amorphous In3GaZn2O8 capped with amorphous Al2O3, In atom (bonded to 4 O at 2.08 to 2.12 Å; 4.0 Å from the defect's centre; 0.8 Å into the amorphous Al2O3 from the interface) at an O vacancy with added H (charge +3; 2.2 Å into the amorphous In3GaZn2O8 from the interface) in a stack
functional: HSE
remark: one small model of the interface; includes a wider rearrangement of the stack; atoms move off their sites; the passivant doesn't stay bonded at the defect
q_IAO(In) in the ground state: 1.35 e

amorphous SiO2 on amorphous InGaZnO4, In atom (bonded to 4 O at 2.03 to 2.49 Å and 1 N at 2.09 Å; bonded to the added N; at the interface) at an O vacancy with added N (charge -1; 0.9 Å into the amorphous InGaZnO4 from the interface) in a stack
functional: HSE
remark: one small model of the interface
q_IAO(In) in the ground state: 1.22 e